Simulation summary

clean GaAs(110) with its in-plane lattice constants changed by +1.5%, reaction PH3(g) → PH2* + H* (dissociative adsorption; PH2 goes to the Ga atom and H to the As atom) at two bonded surface atoms (bare Ga and bare As), surface supercell of 1.39 nm²
functional: transition-state theory on r2SCAN+rVV10
remark: this method missed its lab check on barriers
log10(rate/s⁻¹) per free site from the gas at 1 Torr, 400 °C: -1.4
log10(rate/s⁻¹) per free site from the gas at 1 Torr, 550 °C: -0.6
log10(rate/s⁻¹) per free site from the gas at 1 Torr, 700 °C: -0.1
log k (base 10, s⁻¹) referenced to the adsorbed state, T = 400 °C: 3.1
log k (base 10, s⁻¹) referenced to the adsorbed state, T = 550 °C: 4.8
log k (base 10, s⁻¹) referenced to the adsorbed state, T = 700 °C: 6.0

α-cristobalite SiO2(101) with 4.9 single silanols per nm², reaction O-W(NtBu)2(NMe2)* + H2 → O-WH(NtBu)2* + HNMe2 (co-reactant's ligand exchange; following O-H* + W(NtBu)2(NMe2)2 → O-W(NtBu)2(NMe2)* + HNMe2; the grafted W is bonded to one O of the surface), 1.63 nm² cell
functional: transition-state theory on r2SCAN+rVV10
remark: this method missed its lab check on barriers
log10(r/s⁻¹) per free site from the gas at 1 Torr and 100 °C: -14.2
log10(r/s⁻¹) per free site from the gas at 1 Torr and 200 °C: -10.4
log10(r/s⁻¹) per free site from the gas at 1 Torr and 300 °C: -8.0
log10(r/s⁻¹) per free site from the gas at 1 Torr and 400 °C: -6.3

beta-Ga2O3(010) bearing 2.9 terminal F/nm² and 8.7 bridging F/nm² after fluorination, etch step *GaF2 + HCl(g) → *GaF2-Cl + H (on 1 O) (HCl splitting its H-Cl bond), at a site with one Ga that starts bonded to F at 1.75, F at 1.99, O at 1.87, O at 1.87 and O at 2.05 Å, 1.37 nm² cell
functional: transition-state theory on RPBE//r2SCAN+rVV10
remark: not checked against measurements; the surface is metastable, as it has a lower form
log10(r/s⁻¹) for barrier crossing per vacant site from the gas at 1 Torr and 25 °C: -6.4
log10(r/s⁻¹) for barrier crossing per vacant site from the gas at 1 Torr and 250 °C: -2.7
log10(r/s⁻¹) for barrier crossing per vacant site from the gas at 1 Torr and 600 °C: -0.7

α-phase Al2O3(0001) surface after hydroxylation, with an areal density of bridging OH of 15.3 nm⁻², reaction O-AlEt2* + O3 → O-AlEt(CH2CH2-OOOH)* (oxidant's insertion; following O-H* + AlEt3 → O-AlEt2* + C2H6; the grafted Al is bonded to one O and one OH of the surface), surface supercell of 1.37 nm²
functional: transition-state theory on rev-vdW-DF2//r2SCAN+rVV10
remark: not checked against measurements; a barrierless path may exist; a lower path may exist; one determinant describes ozone poorly
log10(rate/s⁻¹) per free site from the gas at 1 Torr, 400 °C: 4.8

β-Si3N4(0001) with respective NH2 and NH surface densities of 6.0 and 6.0 nm⁻², reaction N-H* + GeH4 → N-GeH3* + H2 (first ligand exchange), simulation cell of area 1.50 nm²
functional: transition-state theory on HSE06-D3(BJ)//r2SCAN+rVV10 with a CCSD(T) cluster correction
remark: r2SCAN+rVV10 missed its lab check on barriers
log10(r/s⁻¹) per free site from the gas at 1 Torr and 100 °C: -21.6
log10(r/s⁻¹) per free site from the gas at 1 Torr and 200 °C: -16.6
log10(r/s⁻¹) per free site from the gas at 1 Torr and 300 °C: -13.3
log10(r/s⁻¹) per free site from the gas at 1 Torr and 400 °C: -11.0
decadic logarithm of the unimolecular rate constant (s⁻¹) for reaction of the adsorbed complex at 100 °C: -15.1
decadic logarithm of the unimolecular rate constant (s⁻¹) for reaction of the adsorbed complex at 200 °C: -9.5

(110) surface of germanium with every outermost atom terminated by a single hydrogen atom, etch step (*Ge)(*GeH)2Ge• + SF4(g) → (*Ge)(*GeH)2GeF + SF3(g) (the dangling bond taking F from SF4), in-plane cell area of 1.36 nm²
functional: transition-state theory on HSE06-D3(BJ)//r2SCAN+rVV10
remark: this method missed its lab check on barriers; semilocal DFT tends to lower or remove radicals' barriers
log10(r/s⁻¹) for barrier crossing per vacant site from the gas at 1 Torr and 25 °C: -3.2
log10(r/s⁻¹) for barrier crossing per vacant site from the gas at 1 Torr and 250 °C: -1.1
log10(r/s⁻¹) for barrier crossing per vacant site from the gas at 1 Torr and 600 °C: 0.3
decadic logarithm of the barrier-crossing rate constant in s⁻¹ from the adsorbed state at 25 °C: 3.6
decadic logarithm of the barrier-crossing rate constant in s⁻¹ from the adsorbed state at 250 °C: 7.5
decadic logarithm of the barrier-crossing rate constant in s⁻¹ from the adsorbed state at 600 °C: 9.7

4H-SiC(000-1) with a monolayer of H (one on each outermost C atom), etch step (*Si)3CH + NF2(g) → (*Si)3C• + NHF2(g) (NF2• taking H), in-plane cell area of 0.98 nm²
functional: transition-state theory on HSE06-D3(BJ)//r2SCAN+rVV10 with a ωB97M-V cluster correction
remark: r2SCAN+rVV10 missed its lab check on barriers; on the hexagonally stacked one of this polytype's two terraces; semilocal DFT tends to lower or remove radicals' barriers; the products lie above the transition state
log10(r/s⁻¹) for barrier crossing per vacant site from the gas at 1 Torr and 25 °C: -12.1
log10(r/s⁻¹) for barrier crossing per vacant site from the gas at 1 Torr and 250 °C: -5.8
log10(r/s⁻¹) for barrier crossing per vacant site from the gas at 1 Torr and 600 °C: -2.2

fluorinated (10-10)-oriented wurtzite ZnO, fluorine areal density 11.9×10¹⁴ cm⁻², ligand transfer F* + PCl3 → Cl* + PFCl2, which hands Cl to a top Zn atom (originally bonded to 4 F and 1 O), cell area 1.34 nm²
functional: transition-state theory on RPBE//r2SCAN+rVV10
remark: r2SCAN+rVV10 missed its lab check on barriers; a higher saddle may lie on the way; the barrier may be largely the molecule's release from another site; the surface is metastable, as it has a lower form
log10(rate/s⁻¹) per free site, from the gas at 1 Torr and 150 °C: -15.8
log10(rate/s⁻¹) per free site, from the gas at 1 Torr and 250 °C: -12.6
log10(rate/s⁻¹) per free site, from the gas at 1 Torr and 350 °C: -10.5

bare Cu(110), reaction H2 → H* + H* (dissociative adsorption), 1.08 nm² cell
functional: transition-state theory on rev-vdW-DF2//r2SCAN+rVV10
remark: r2SCAN+rVV10 missed its lab check on barriers
log10(rate/s⁻¹) per free site from the gas at 1 Torr, 100 °C: -2.0
log10(rate/s⁻¹) per free site from the gas at 1 Torr, 200 °C: -0.7
log10(rate/s⁻¹) per free site from the gas at 1 Torr, 300 °C: 0.2
log10(rate/s⁻¹) per free site from the gas at 1 Torr, 400 °C: 0.8

Si0.5Ge0.5(100)-(2×1), with one F on each dimer atom, etch step (*Ge)(*Si)(*SiF)GeF + HF(g) → (*Ge)(*Si)GeF2 + *SiHF (HF breaking the Ge-Si dimer bond), at the Ge that starts bonded to F at 1.75, Si at 2.40, Si at 2.47 and Ge at 2.44 Å, whose 2.47 Å bond breaks, 1.22 nm² cell
functional: transition-state theory on HSE06-D3(BJ)//r2SCAN+rVV10
remark: r2SCAN+rVV10 missed its lab check on barriers; one random arrangement of the alloy
log10(r/s⁻¹) for barrier crossing per vacant site from the gas at 1 Torr and 25 °C: -17.7
log10(r/s⁻¹) for barrier crossing per vacant site from the gas at 1 Torr and 250 °C: -8.8
log10(r/s⁻¹) for barrier crossing per vacant site from the gas at 1 Torr and 600 °C: -3.9
decadic logarithm of the barrier-crossing rate constant in s⁻¹ from the adsorbed state at 25 °C: -15.1
decadic logarithm of the barrier-crossing rate constant in s⁻¹ from the adsorbed state at 250 °C: -3.0
decadic logarithm of the barrier-crossing rate constant in s⁻¹ from the adsorbed state at 600 °C: 3.3

clean Pd(111), reaction H2O → OH* + H* (dissociative adsorption), surface supercell of 1.05 nm²
functional: transition-state theory on r2SCAN+rVV10
remark: this method missed its lab check on barriers; r2SCAN+rVV10's magnetism here may be an artefact
log10(rate/s⁻¹) per free site from the gas at 1 Torr, 100 °C: -4.5
log10(rate/s⁻¹) per free site from the gas at 1 Torr, 200 °C: -3.0
log10(rate/s⁻¹) per free site from the gas at 1 Torr, 300 °C: -2.0
log10(rate/s⁻¹) per free site from the gas at 1 Torr, 400 °C: -1.2
log k (base 10, s⁻¹) referenced to the adsorbed state, T = 100 °C: -1.7
log k (base 10, s⁻¹) referenced to the adsorbed state, T = 200 °C: 1.1

Si(110) with a monolayer of hydrogen (one H bound to each top Si), reaction Si-H* + Si2Cl6 → Si-Si(SiCl3)Cl2* + HCl (ligand exchange on a hydrogen-ended surface; SiCl3 = trichlorosilyl), simulation cell of area 1.25 nm²
functional: transition-state theory on HSE06-D3(BJ)//r2SCAN+rVV10
remark: not checked against measurements
log10(r/s⁻¹) per free site from the gas at 1 Torr and 100 °C: -25.7
log10(r/s⁻¹) per free site from the gas at 1 Torr and 200 °C: -20.2
log10(r/s⁻¹) per free site from the gas at 1 Torr and 300 °C: -16.5
log10(r/s⁻¹) per free site from the gas at 1 Torr and 400 °C: -13.9
decadic logarithm of the unimolecular rate constant (s⁻¹) for reaction of the adsorbed complex at 100 °C: -20.0
decadic logarithm of the unimolecular rate constant (s⁻¹) for reaction of the adsorbed complex at 200 °C: -13.1

TiN(111) surface with every next-layer N site occupied by NH, reaction N-H* + SiH2Cl2 → N-SiH2Cl* + HCl (first ligand exchange), surface supercell of 0.93 nm²
functional: transition-state theory on RPBE//r2SCAN+rVV10
remark: r2SCAN+rVV10 missed its lab check on barriers; this method's largest rise lies between other states
log10(rate/s⁻¹) per free site from the gas at 1 Torr, 100 °C: -13.6
log10(rate/s⁻¹) per free site from the gas at 1 Torr, 200 °C: -10.5
log10(rate/s⁻¹) per free site from the gas at 1 Torr, 300 °C: -8.4
log10(rate/s⁻¹) per free site from the gas at 1 Torr, 400 °C: -7.0

(110) face of GaSb with no preadsorbed species, etch step HF(g) → F (on 1 Ga) + H (on 1 Sb) (HF splitting its H-F bond, starting over Ga and Sb), in-plane cell area of 1.58 nm²
functional: transition-state theory on rev-vdW-DF2//r2SCAN+rVV10
remark: not checked against measurements
log10(r/s⁻¹) for barrier crossing per vacant site from the gas at 1 Torr and 25 °C: 4.1
log10(r/s⁻¹) for barrier crossing per vacant site from the gas at 1 Torr and 250 °C: 3.5
log10(r/s⁻¹) for barrier crossing per vacant site from the gas at 1 Torr and 600 °C: 3.4
decadic logarithm of the barrier-crossing rate constant in s⁻¹ from the adsorbed state at 25 °C: 7.1
decadic logarithm of the barrier-crossing rate constant in s⁻¹ from the adsorbed state at 250 °C: 9.2
decadic logarithm of the barrier-crossing rate constant in s⁻¹ from the adsorbed state at 600 °C: 10.4

(100)-oriented TiC with a clean surface, etch step CCl4(g) → CCl3 (on 2 Ti) + Cl (on 1 Ti), where the CCl3 is held only through its Cl, with no bond from its C to the surface (CCl4 breaking its C-Cl bond), cell area 1.21 nm²
functional: transition-state theory on RPBE//r2SCAN+rVV10
remark: not checked against measurements
log10(rate/s⁻¹) per free site, from the gas at 1 Torr and 250 °C: -5.1
log10(rate/s⁻¹) per free site, from the gas at 1 Torr and 600 °C: -1.9

(10-10) face of GaN with no preadsorbed species, etch step CF3I(g) → CF3 (on 1 Ga) + I (on 1 Ga), where the CF3 is held only through its F, with no bond from its C to the surface (CF3I breaking its C-I bond), in-plane cell area of 0.99 nm²
functional: transition-state theory on r2SCAN+rVV10
remark: not checked against measurements
log10(r/s⁻¹) for barrier crossing per vacant site from the gas at 1 Torr and 250 °C: -0.1
log10(r/s⁻¹) for barrier crossing per vacant site from the gas at 1 Torr and 600 °C: 1.1
decadic logarithm of the barrier-crossing rate constant in s⁻¹ from the adsorbed state at 25 °C: -6.6
decadic logarithm of the barrier-crossing rate constant in s⁻¹ from the adsorbed state at 250 °C: 2.1
decadic logarithm of the barrier-crossing rate constant in s⁻¹ from the adsorbed state at 600 °C: 6.8